| formula | space group | case | method | remark | result |
|---|---|---|---|---|---|
| a-Si3N4 with an areal density of 4.3 per nm² for NH2 and 4.3 per nm² for NH | - | reaction Mo(CO)6 → Mo(CO)5* + CO at a full inhibitor layer of benzotriazole (bound by benzotriazole + NH2* → C6H4N3* + NH3; 3.4 per nm²), less one molecule per cell,, 1.16 nm² periodic slab, gas held at 10 Pa | transition-state theory on r2SCAN+rVV10 | not checked against measurements; its edge-sharing tetrahedra may be unusually reactive; one patch of a glass that a learned potential made; the slab has a lower form; with estimated vibrations | log10(ν / s⁻¹) of the reaction out of the adsorbed state at 250 °C 11.6; log10(k/s⁻¹) from the adsorbed state at 250 °C -3.6 |
| Zr2CuSi4 | Cmcm | r2SCAN structure, axes c < a < b | PBEsol + Boltzmann transport with a constant mean free path | the same calculation in r2SCAN missed its lab check; a component's sign depends on the scattering that is assumed; so anisotropic that a polycrystal's value can lie far from the mean | 295 K ordinary Hall coeff. (low field, B along a, − for electrons, + for holes) 8.80 ×10⁻¹⁰ m³/C; ordinary Hall coefficient R0 at 295 K in a weak field parallel to b (negative for electron-like carriers) 1.11 ×10⁻¹⁰ m³/C; RH (ordinary, B → 0, B ∥ c, T = 295 K, negative if electron-like) 10.3 ×10⁻¹⁰ m³/C; ordinary RH at 295 K (low-field limit, directional average, negative if electron-like) 6.73 ×10⁻¹⁰ m³/C |
| diamond-cubic Ge | Fd-3m | W on Ge's site, in its lowest form at each charge | DFT-HSE06 | - | diagonal component of the isotropic elastic dipole tensor, P11 = P22 = P33 (charge state 0, positive for lattice expansion) 2.2 eV |
| Os | P63/mmc | free-standing 0.81 nm diameter [2-1-10] nanowire, 10 atoms per repeat | RPBE on rescaled r2SCAN geometries | functionals differ widely on its moments; its moments gain little, and may vanish with more k-points | electronic density of states at the Fermi energy, N(EF) 1.74 states/(eV atom) |
| the gas-phase dissociative electron attachment e⁻ + Lu(OH)3 → Lu(OH)2⁻ + OH | - | - | CCSD(T)//ωB97X-D3(BJ) | not checked against measurements | thermodynamic threshold (T = 0 K) 4.12 eV |
| bare Mo(110) | - | reaction [C6H17N2Si]* + Mo(CO)6 → [C6H17N2Si]Mo(CO)5* + CO at a full inhibitor layer of bis(dimethylamino)dimethylsilane (bound by SiMe2(NMe2)2 → SiC6H17N2* + ½ H2; 2.0 per nm²), 1.54 nm² cell, gas at 10 Pa | transition-state theory on rev-vdW-DF2//r2SCAN+rVV10 | not checked against measurements; an unconfirmed saddle; other bonds change too; with estimated vibrations | log10(k/s⁻¹) from the adsorbed state at 250 °C -9.0 |
| the transition state of the gas-phase protolysis TiCl4 + HN(CH3)2 → Ti(N(CH3)2)Cl3 + HCl | - | singlet path | ωB97X-D3(BJ) | - | Ti-Cl distance (breaking bond) 2.98 angstrom; Mayer bond index of the breaking Ti···Cl bond 0.32; H-N distance (breaking bond) 1.46 angstrom; Mayer bond index of the breaking H···N bond 0.21; length of the forming Ti–N bond 1.91 angstrom; Ti–N Mayer bond order (forming bond) 0.95 |
| amorphous HfO2 with 6.7 OH per nm² | - | reacted F2 (split into 2 × F (on Hf)), coverage 0.84 per nm² | r2SCAN on r2SCAN+rVV10 geometries | one small patch, and a learned potential made the glass; other products may be lower | adsorbate-induced vacuum level shift relative to the adsorbate-free surface 0.52 eV |
| 4H-SiC | P63mc | Mg on Si's site next to a vacancy of C, 4H polytype, charge -1, spin 1/2, on the hexagonal site of C and the quasi-cubic site of Si, about Cs symmetry, nucleus: C with 4 Si at 1.88 to 1.91 Å, 1.88 Å from the atom with the most spin | DD-PBE0 on HSE06 geometries | - | ¹³C Fermi contact term a 16.9 MHz; ¹³C anisotropic hyperfine parameter b (A∥ = a + 2b) 4.78 MHz; Voronoi spin population of the atom 0.050 electrons |
| A-La2O3 | - | Fe-on-La substitution neighboring a La vacancy defect (FeLa–VLa), at the lowest point of the migration energy curve | DFT-PBEsol | a rival form or path lies close; not checked against measurements | relaxation volume for q = -3, EF at the VBM -0.7 Å3; relaxation volume in charge state -3 with the Fermi level at the conduction band minimum -1.7 Å3 |
| a-InGaZnO4 cooled at a rate of 3 × 10¹² K/s | - | O atom (bonded to 1 In, 1 Ga and 2 Zn at 1.81 to 2.19 Å), melt-quench model no. 8, without defects | HSE06 on r2SCAN geometries | such values missed their lab check; a learned potential made the glass; the sign means little, as η is near 1 | C_Q(¹⁷O) 2.73 MHz |
| aqueous F⁻ etch step on SiN_x (cage cluster Si4(NH)6, Si-N bond broken at corner SiF-NH, other corners H-passivated) | - | with 3 extra explicit water molecules and 1 M etchant, via an associative route | PBE0-D3(BJ)/SMD//B3LYP-D4 | this method missed its lab check; ωB97M-V's Si-N barriers are far below those from measured etch rates | activation free energy at 25 °C (largest rise from the reactants or any earlier minimum) 58.8 kJ mol⁻¹; log10 k (Eyring, per bond, k in s⁻¹, 25 °C, 1 M etchant) 2.5 |
| gas-phase reaction ZrMe2 → ZrMe + Me | - | - | a collision-limit estimate on CCSD(T)//PBE0-D3(BJ) | not checked against measurements; a ground state's spin is unsure | upper bound on log10(k∞/s⁻¹) at 200 °C -13.9; upper bound on log10(k∞/s⁻¹) at 300 °C -8.5; upper bound on log10(k∞/s⁻¹) at 400 °C -4.8 |
| zinc blende Al0.75Sc0.25N doped with 12.5% Gd on the cation sites | - | zero pressure, one Al30Sc12Gd6N48 SQS | r2SCAN+rVV10 | - | volume per cation site 24.37 Å3 |
| otherwise uncovered (110) surface of In0.5Ga0.5P | - | reaction H* + H* → H2(g) (recombinative desorption) at two bonded surface atoms (Ga-H and P-H), in-plane supercell area 1.36 nm² | transition-state theory on rev-vdW-DF2//r2SCAN+rVV10 | r2SCAN+rVV10 missed its lab check on barriers; a higher saddle may lie on the way; one random arrangement of the alloy | log10 of k in 1/s for the activated step at a temperature of 400 °C 2.2; log10 of k in 1/s for the activated step at a temperature of 550 °C 4.2; log10 of k in 1/s for the activated step at a temperature of 700 °C 5.6 |
| hafnon (HfSiO4) | - | Mg in an interstitial position (Mg_i) | DFT-r2SCAN | - | Mg–O nearest-neighbour bond length for charge +2 1.90 angstrom; Mg–O nearest-neighbour bond length for charge 0 1.87 angstrom |